Simulation summary

crystal  symmetry  system  functional  result
TaRuNiCu  Pmmm  Sc substituting for Ta, 1 in 8  r2SCAN  mean density of states in a window of roughly ±0.4 eV centred on E$_F$ 0.370 states/eV per atom
Sc2NiAg  P4/mmm  neutral Sc vacancy, 32-atom cell  BEEF-vdW  mean density of states in a window of roughly ±0.4 eV centred on E$_F$ 0.776 states/eV per atom
Pb$_3$Pd$_2$NiLu$_3$  P$\bar{6}$  -  HSE06  mean density of states in a window of roughly ±0.4 eV centred on E$_F$ 0.332 states/eV per atom; enthalpy of mixing ΔH$_{mix}$ from the P$\bar{6}$2m end members LuNiPb and LuPdPb 16.92 meV atom⁻¹
Pt2CuAl  Pmmm  -  PBEsol  mean density of states in a window of roughly ±0.4 eV centred on E$_F$ 0.250 states/eV per atom
Rh$_3$W  P6$_3$/mmc  vanadium dopant on a W site, 1 in 6  HSE06  mean density of states in a window of roughly ±0.4 eV centred on E$_F$ 0.529 states/eV per atom
ZnHf$_2$  I4/mmm  Ti dopant on a Hf site, 1 in 18  HSE06  mean density of states in a window of roughly ±0.4 eV centred on E$_F$ 0.508 states/eV per atom
Zn$_6$Sr$_5$  Cmmm  neutral vacant Zn site (site 3 of 3), 33-atom cell  r2SCAN  mean density of states in a window of roughly ±0.4 eV centred on E$_F$ 0.818 states/eV per atom
Hf5CN4  I4/mmm  neutral N vacancy (site 1 of 2), 50-atom cell  HISS  mean density of states in a window of roughly ±0.4 eV centred on E$_F$ 0.224 states/eV per atom